First-principles data

formula	space group	case	theory	result
monoclinic In₂CrN₃	C2/m	-	PET-OMat-S (machine-learned potential)	incompressibility 177 GPa
orthorhombic Ga₂S₃	Imm2	(001)-plane biaxial strain: +1%	PBEsol	lowest optical phonon frequency at Γ (imaginary shown as negative) 77.03 cm^-1
orthorhombic Ti₃WPd₂	Cmmm	at 1.5 gigapascals	PBEsol	DOS within ~0.2 eV of EF 0.933 states/eV per atom
tetragonal Pd₄Ni	I4/mmm	[110] axis strained uniaxially by -2%	MACE-MPA-0 (machine-learned potential)	volume per atom 15 Å3/atom